Calculated properties

DFT-PBE predicts that IrO4Ta (space group P21/c) has a cell length a of 5.037 angstrom, a unit cell dimension b of 4.998 angstrom, a unit-cell parameter c of 5.015 angstrom, a ρ of 11.50 g cm⁻³, an average nearest-neighbour interatomic distance of 2.032 angstrom and a lattice parameter β (conventional cell) of 90.20 °.
DFT (r2SCAN) predicts that Ag2Au3In2Sn3 (space group Pm) (at p = 1.5 GPa) has a cell length a of 5.770 angstrom, a unit cell dimension b of 4.049 angstrom, a unit-cell parameter c of 9.948 angstrom, a ρ of 10.41 g cm⁻³, an average nearest-neighbour interatomic distance of 2.845 angstrom and a smallest first-neighbour distance of tin of 2.785 angstrom.
DFT (LDA) gives ordered Cd0.5Zn0.5Te (space group R3m) a cell length a of 4.386 angstrom, a unit-cell parameter c of 21.64 angstrom, a ρ of 5.984 g cm⁻³ and an average nearest-neighbour interatomic distance of 2.649 angstrom.
DFT-PBE gives Bi2Co3S2 (space group C2/m) a cell length a of 10.85 angstrom, a unit cell dimension b of 8.011 angstrom, a unit-cell parameter c of 7.953 angstrom, a ρ of 8.477 g cm⁻³, an average nearest-neighbour interatomic distance of 2.311 angstrom and a lattice parameter β (conventional cell) of 131.7 °.